DFT results

compound  space group  functional  result
AgInTeSe  R3m  r2SCAN+rVV10  nearest neighbours (Ag–Te) 2.68 Å; nearest neighbours (Ag–Se) 2.71 Å; nearest neighbours (In–Te) 2.73 Å
C₁₆H₂₂N₄NiO₁₀S₂  P1̄  r2SCAN+rVV10  nearest neighbours (N–Ni) 2.04 Å
La₃Au₇Ga₄  C2/m  r2SCAN  nearest neighbours (Au–Ga) 2.59 Å; nearest neighbours (La–Au) 3.15 Å; nearest neighbours (La–Ga) 3.17 Å
MgV₂Ru₃  P4/mmm  r2SCAN  nearest neighbours (V–Ru) 2.49 Å; nearest neighbours (Mg–Ru) 2.76 Å
MgCrV₃S₈  R3m  r2SCAN  nearest neighbours (V–S) 2.32 Å; nearest neighbours (Mg–S) 2.37 Å; nearest neighbours (Cr–S) 2.41 Å
CoNi₄  I4/m  r2SCAN  nearest neighbours (Ni–Ni) 2.44 Å; nearest neighbours (Co–Ni) 2.45 Å
La₈As₃Se₄S  R3̄m  r2SCAN+rVV10  nearest neighbours (La–S) 2.99 Å; nearest neighbours (La–As) 3.01 Å; nearest neighbours (La–Se) 3.08 Å
Hg4Te3S  R3m  r2SCAN+rVV10  nearest neighbours (Hg–S) 2.55 Å; nearest neighbours (Hg–Te) 2.80 Å
CaZn2  Fd-3m  r2SCAN  nearest neighbours (Zn–Zn) 2.75 Å; nearest neighbours (Ca–Zn) 3.22 Å
Cs₂KCu₂Br₇  I4/mmm  r2SCAN+rVV10  nearest neighbours (Cu–Br) 2.52 Å; nearest neighbours (K–Br) 3.50 Å; nearest neighbours (Cs–Br) 3.61 Å
Ti₂FeRh₅B₂  P4/mbm  r2SCAN  nearest neighbours (Rh–B) 2.15 Å; nearest neighbours (Fe–Rh) 2.56 Å; nearest neighbours (Ti–B) 2.56 Å
BaGa2SnS6  C2/c  r2SCAN+rVV10  nearest neighbours (Ga–S) 2.23 Å; nearest neighbours (Sn–S) 2.52 Å; nearest neighbours (Ba–S) 3.14 Å